Computed values

crystal & space group & system & functional & remark & result & experimental value \\
\hline
Na3AuS2 & R-3c & - & r²SCAN & - & calculated largest gap near E$_F$ 2.932 eV; calculated occupied-unoccupied gap 2.932 eV & - \\
GeBi$_2$Te$_4$ & R3m, No. 160 & isolated sheet, thickness of 2 layers & r²SCAN & doubtful: the gap is so narrow that the bands may be crossed or inverted & calculated E$_g$^dir 0.026 eV & bulk GeBi2Te4 (R-3m): optical gap = 0.23 eV (298 K) \\
(010)-oriented AlGa$_3$As$_3$Sb surface & Cm, No. 8 & t$_{film}$ = 8.2 Å & PBEsol & - & surface energy γ 0.64 J/m2 & - \\
GaAlN2 & P3m1 & (11-20) surface, 6.3 Å film & PBEsol & - & ionisation energy 5.91 eV & - \\
InGaSb2 & P3m1 & (11-20) surface, 4.4 Å film & AM05 & - & conduction band minimum below the vacuum level 3.52 eV & - \\
alpha-Ti & P63/mmc & (10-10) surface, 10.2 Å film & PBEsol & doubtful: it includes the strain energy of another functional's geometry & surface energy γ 2.21 J/m2 & Ti (P63/mmc): mean surface energy = 1.7 J/m² \\
(010)-oriented Au$_2$Ag surface & Immm, No. 71 & t$_{film}$ = 6.1 Å & PBEsol & - & surface energy γ 1.17 J/m2 & - \\
NbWSe4 & C2/m & sheet, 2 layers & rev-vdW-DF2 & - & work function φ 5.62 eV & - \\
Si$_3$Ge & Imm2, No. 44 & Si$_{i}^{×}$, 32-atom cell, Si-rich growth conditions & PBE & doubtful & defect formation enthalpy ΔH$_f$ 2.94 eV & - \\
1T-TaS2 & P-3m1 & sheet, 2 layers & optB88-vdW & - & calculated VBM–CBM gap 0.00 eV & - \\
Sn$_4$Rb$_2$Cl$_5$Br$_5$ & Cm, No. 8 & - & PBE & - & theoretical density 3.786 g/cm^3; mean nearest-neighbor separation 2.820 Å; lattice parameter a 11.91 Å; lattice parameter b 15.12 Å; unit-cell edge length c 8.419 Å; lattice angle β of the conventional cell 135.0 degrees & - \\
(100)-oriented ZnCdTe$_2$ surface & Pmn2$_1$, No. 31 & t$_{film}$ = 9.0 Å & r²SCAN & - & surface energy γ 0.23 J/m2 & - \\
(100)-oriented Ti$_2$SiGe$_3$ surface & C2, No. 5 & t$_{film}$ = 4.3 Å & r²SCAN & doubtful: it includes the strain energy of another functional's geometry & surface energy γ 1.25 J/m2 & - \\
ZnHg$_2$Te$_3$ & P1, No. 1 & As$_{Te}$ (site 5 of 6), 1 out of 12 & PBEsol & - & substitutional energy 0.86 eV & - \\
In4GaAlN6 & P3m1 & neutral N vacancy (site 4 of 6), 36-atom cell & LDA & doubtful: the result may have an error that comes from the set-up or the analysis & mean radial shift ⟨Δr⟩ of the defect's first neighbours (negative if inward) 0.165 Å & - \\
(11$\bar{2}$0)-oriented PtSeTe surface & P3m1, No. 156 & t$_{film}$ = 9.8 Å & PBEsol & - & surface energy γ 0.95 J/m2 & - \\